Calculated properties

TaCo₂Al (space group P4/mmm) was studied in PET-OMAD-S (machine-learned potential), where its Voigt–Reuss–Hill shear modulus equals 86.55 GPa, its E_VRH equals 226.9 GPa, its C11 equals 312.6 GPa, its C12 equals 132.1 GPa, its C13 equals 156.5 GPa and its C33 equals 284.6 GPa.

KRb₃Br₃ClF₄ (space group Amm2) was studied in PBEsol (remark: doubtful), where its hole eff. mass (directional harmonic avg.) equals 2.410 m_e.

Within PBEsol, Fe₃GaN (space group Pm-3m) is found to have a B_0 of 278 GPa.

Within r²SCAN, Y3Ru2Cd (space group P4/mmm) (on the lattice of Y3Ru2In) is found to have a bulk resistivity at room temperature of 15 μΩ-cm.

TaCu3Zn2 (space group P4/mmm) was studied in PBEsol, where its D(E) averaged from about 0.4 eV below to about 0.4 eV above E_F equals 0.416 states/eV per atom.

Within r²SCAN, Na₂TiTeO₆ (space group R3) (biaxial ε_∥ = -2.4%, (0001) plane) is found to have a volume per atom of 12 Å^3/atom.

TaVIr₆Al₄ (space group I4/mmm) was studied in PBEsol (remark: without LO-TO splitting), where its ω_max(Γ) equals 400 1/cm.

Within MN15-L, Mg3BN3 (space group P4/mmm) (+2% biaxial strain in the (001) plane) is found to have a theoretical band-gap energy of 0.3 eV.